Calculated properties

diamond cubic Si (space group Fd-3m), Mn on Si's site, net spin 3 μB at charge 0 and 4 μB at charge -1; DD-r²SCAN (remark: may be a broken-symmetry spin state); generalised configuration coordinate offset ΔQ between the 0 and -1 charge states 1.50 amu^½ Å; maximum ionic displacement between the 0 and -1 charge states 0.09 Å
reaction Ti(N(CH3)2)2(Cp)* → Ti(N(CH3)2)2* + (Cp)* on Si-terminated C49-TiSi2(021) (axes a < c < b); RPBE//rev-vdW-DF2 (remark: this method puts whole depositions too far uphill); ΔE_rxn (species adsorbed separately) 0.00 eV
hexagonal GaN, B replacing Ga, total magnetic moment 1 μB for q = +1 and 0 μB for q = 0; r²SCAN (remark: one charge would lose its carrier to a band; such barriers missed their lab check, and real ones can be far lower); ΔE_b for electron capture, q = +1 (classical, from potential energy curves along the configuration coordinate) 2.13 eV
S adatom on free-standing monolayer h-BN; rev-vdW-DF2 (remark: the conduction band edge is a weakly bound state; such values missed their lab check); (0/-1) CTL below the CBM 1.45 eV
bulk Ge (Fd-3m) containing P_Ge defects at a site fraction of 0.463% (2.0×10²⁰ cm⁻³), periodically repeated neutral dopants, lattice constants fixed at the undoped r2SCAN values, no SOC, L-point conduction band edge; TASK on r²SCAN geometries (remark: not checked against measurements); ΔE_VBM (doped minus undoped, host cores aligned) -0.023 eV; spectral weight retained by the valence band edge 99 %; P character of the VBM 0.3 %; CBM energy of the doped crystal relative to the pristine CBM, after alignment at the host cores -0.042 eV; band-unfolding weight of the CBM state 98 %; P contribution to the conduction band minimum 1.3 %
8-cation-layer α-Ga2O3(01-12) slab (corundum, R-3c) in vacuum, indices for (a, b, c) = (5.0, 5.0, 13.4) Å, 1 HF(ads) per 27 Å² on each side; r²SCAN+rVV10 (remark: not checked against measurements; sensitive to the arrangement of H; the k-mesh can miss a band edge); electron affinity measured from the bulk E_C to the mean of the two surface vacuum levels 5.12 eV
TiN(111) surface with a full O monolayer at bulk-continuation N sites, one in three O present as O-H, pyridine adsorbed, in-plane cell area 0.93 nm²; transition-state theory on r²SCAN+rVV10 (remark: not checked against measurements); Arrhenius activation energy E_a,des for desorption of the intact molecule, T = 250 °C 0.74 eV; log10 of the pre-exponential factor for molecular desorption in s⁻¹ at 250 °C 16.5; log10 of the rate constant for non-dissociative desorption in s⁻¹ at 150 °C 7.7; log10 of the rate constant for non-dissociative desorption in s⁻¹ at 250 °C 9.4; log10 of the rate constant for non-dissociative desorption in s⁻¹ at 350 °C 10.5; log10 of the rate constant for non-dissociative desorption in s⁻¹ at 450 °C 11.3
amorphous SiO2 with 4.1 OH per nm², band of the bend of OH bonded to Si (mixed with the Si-O stretch of OH bonded to Si; motion of the slab's own bonds; the higher in wavenumber of 2 such; one mode per cell) at the reacting site after the step O-H* + O-SiMe2(NMe2)* → (O)2SiMe2* + HNMe2 (earlier: SiMe2(NMe2)2 binds at O-H and loses NMe2 as HNMe2), 1.5 nm² cell; PBEsol (remark: not checked against measurements; one small patch, and a learned potential made the glass; the product may have lower forms); integrated IR absorption intensity per cell, polarised along the surface normal 22 km/mol